Ti6Ge5 (Ibam) by PBEsol+DMFT at 600 K with a fixed double counting, paramagnetic → DMFT gap in the paramagnetic phase 0.0 eV, m*/m_DFT from DMFT 1.22, Sommerfeld constant per formula unit calculated within DMFT 31.9 mJ/(mol K²), largest equal-time local moment along one axis in DMFT 1.64 μ_B, largest dynamically screened local magnetic moment along a single axis in the paramagnetic phase (DMFT) 0.19 μ_B
Heusler SnCo2Sc, u: 6.9, double counting: fixed, bands: pbesol, kelvin: 600 by PBEsol+DMFT at 600 K with U = 6.9 eV and a fixed double counting, paramagnetic → DMFT gap in the paramagnetic phase 0.0 eV, m*/m_DFT from DMFT 2.06, Sommerfeld constant per formula unit calculated within DMFT 38.0 mJ/(mol K²), largest dynamically screened local magnetic moment along a single axis in the paramagnetic phase (DMFT) 0.50 μ_B, largest equal-time local moment along one axis in DMFT 1.44 μ_B
tetragonal Co-Ni-Pd-Cu compound CoNiPd2Cu (I4mm, tetragonal), j: 0.4, double counting: fixed, bands: r2scan, kelvin: 600 by r2SCAN+DMFT at 600 K with J = 0.4 eV and a fixed double counting, paramagnetic → DMFT gap in the paramagnetic phase 0.0 eV, largest dynamically screened local magnetic moment along a single axis in the paramagnetic phase (DMFT) 0.78 μ_B, largest equal-time local moment along one axis in DMFT 1.51 μ_B
tetragonal lutetium iron cobalt carbide Lu2FeCoC2 (P-4m2, tetragonal), double counting: fixed, bands: r2scan, kelvin: 600 by r2SCAN+DMFT at 600 K with a fixed double counting, paramagnetic → DMFT gap in the paramagnetic phase 0.0 eV, largest dynamically screened local magnetic moment along a single axis in the paramagnetic phase (DMFT) 1.01 μ_B, largest equal-time local moment along one axis in DMFT 1.92 μ_B
tetragonal Al2Fe2Mn6Nb2TaZr2 (I-4, tetragonal), double counting: fixed, bands: r2scan, kelvin: 600 by r2SCAN+DMFT at 600 K with a fixed double counting, paramagnetic → DMFT gap in the paramagnetic phase 0.0 eV, largest equal-time local moment along one axis in DMFT 2.25 μ_B
orthorhombic Mn-Ru-Ga compound MnRuGa6 (Cmmm, orthorhombic), double counting: fixed, kelvin: 600 by PBEsol+DMFT at 600 K with a fixed double counting, paramagnetic → DMFT gap in the paramagnetic phase 0.0 eV, m*/m_DFT from DMFT 2.00, Sommerfeld constant per formula unit calculated within DMFT 30.4 mJ/(mol K²), long-time local moment from DMFT 1.00 μ_B, instantaneous on-site magnetic moment m_inst (DMFT) 2.13 μ_B
trigonal Mg13RhC14N28 (P-3m1, trigonal), j: 0.1, double counting: fixed, bands: pbesol, kelvin: 600 by PBEsol+DMFT at 600 K with J = 0.1 eV and a fixed double counting, paramagnetic → DMFT gap in the paramagnetic phase 0.0 eV, m*/m_DFT from DMFT 1.78, Sommerfeld constant per formula unit calculated within DMFT 36.2 mJ/(mol K²), largest dynamically screened local magnetic moment along a single axis in the paramagnetic phase (DMFT) 0.44 μ_B, largest equal-time local moment along one axis in DMFT 1.12 μ_B
tetragonal barium manganese oxide BaMn2O6 (P4/mmm, tetragonal), double counting: fixed, bands: pbesol, kelvin: 600 by PBEsol+DMFT at 600 K with a fixed double counting, paramagnetic → DMFT gap in the paramagnetic phase 0.0 eV, m*/m_DFT from DMFT 2.65, Sommerfeld constant per formula unit calculated within DMFT 55.4 mJ/(mol K²), largest dynamically screened local magnetic moment along a single axis in the paramagnetic phase (DMFT) 1.71 μ_B, largest equal-time local moment along one axis in DMFT 2.47 μ_B
orthorhombic Fe-Co-Rh-Pd compound FeCo2RhPd2 (Amm2, orthorhombic), double counting: fixed, bands: pbesol, kelvin: 600 by PBEsol+DMFT at 600 K with a fixed double counting, paramagnetic → DMFT gap in the paramagnetic phase 0.0 eV, largest dynamically screened local magnetic moment along a single axis in the paramagnetic phase (DMFT) 2.81 μ_B, largest equal-time local moment along one axis in DMFT 2.97 μ_B
tetragonal iron boride Fe5B3 (I4/mcm, tetragonal), double counting: fixed, kelvin: 600 by r2SCAN+DMFT at 600 K with a fixed double counting, paramagnetic → DMFT gap in the paramagnetic phase 0.0 eV
monoclinic NiFeSbAs (P21/m, monoclinic), double counting: fixed, bands: r2scan, kelvin: 600 by r2SCAN+DMFT at 600 K with a fixed double counting, paramagnetic → DMFT gap in the paramagnetic phase 0.0 eV, largest dynamically screened local magnetic moment along a single axis in the paramagnetic phase (DMFT) 0.75 μ_B, largest equal-time local moment along one axis in DMFT 1.90 μ_B
orthorhombic nickel vanadium telluride NiVTe2 (Pmna, orthorhombic), double counting: fixed, bands: pbesol, kelvin: 600 by PBEsol+DMFT at 600 K with a fixed double counting, paramagnetic → DMFT gap in the paramagnetic phase 0.0 eV, m*/m_DFT from DMFT 1.70, Sommerfeld constant per formula unit calculated within DMFT 11.8 mJ/(mol K²), largest dynamically screened local magnetic moment along a single axis in the paramagnetic phase (DMFT) 0.90 μ_B, largest equal-time local moment along one axis in DMFT 2.15 μ_B